First-principles data

Task: estimate the DFT-PBEsol result for the (001) surface of La3PSe2 (Immm) (19.2 Å film).
Answer: surface energy γ 0.82 J/m^2

Task: estimate the DFT-HSE06 result for BiAg₃Se₄ (P4̄3m).
Answer: theoretical energy gap 0.00 eV

Task: estimate the DFT-r2SCAN result for the point defect Y_{Ti} in cubic strontium titanate (1 out of 8).
Answer: a-axis length 3.967 angstrom, doped-site bond distance d_avg, averaged over the 6 nearest neighbours 2.125 angstrom and volume change per atom 4.659 %

Q: What does EAM (force field) give for Cu₂Ag (I4/mmm)?
A: The cell volume per atom is 13.7 Å3/atom.

Q: What does HSE12s give for a (001) film of Mg2ZnO3 (about 13 Å thick ({100} on the underlying cubic axes), with Cu for the outermost Zn) (remark: doubtful: this k-mesh is coarse for a metal)?
A: The electron work function is 5.68 eV.

Q: What does r²SCAN+rVV10 give for the point defect N_{O} (next to 1 Fe) in FeSr₄SbO₈ (Cmmm) (1 out of 16) (remark: not the ground state)?
A: The net spin magnetization integrated over the cell is 9 μB and the maximum atom-resolved spin moment is 4.005 μB.

Q: What does MS0 give for the (010) surface of HfGeO4 (P21212) (10.0 Å film)?
A: The ionization potential is 6.69 eV.

Q: What does PET-MAD-S 1.6 (machine-learned potential) give for CuMgP (P6₃/mmc)?
A: The C44 is 9.24 GPa and the νH is 0.374.

Q: What does DFT-HSE06 give for the (100) surface of WNi3 (I4/mmm) (3.5 Å film)?
A: The theoretical energy gap is 0.00 eV.

Q: What does HISS give for a (100) slab of ordered Cd₀.₆Zn₀.₄S₀.₄Te₀.₆ (Imm2) (film 6.4 angstroms in thickness)?
A: The theoretical lowest direct bandgap is 2.113 eV.

Q: What does PBEsol+D3(BJ) give for a (010) slab of InBi₃Te₆ (Cmc2₁) (film 7.6 angstroms in thickness)?
A: The E_vac − E_CBM is 4.33 eV.

Task: estimate the DFT-PBEsol result for the neutral point defect Va_{Hf} (next to 2 Ga, 2 Hf and 10 Zn) in GaZn₃Hf₂ (Pmm2) (36-atom host supercell).
Answer: mean density of states in a window of roughly ±0.4 eV centred on EF 0.465 states/eV per atom